Computed values

* PdSn(1 1 0) surface in Pnma, 5.0 Å film: r²SCAN+SOC vacuum work function 4.7 eV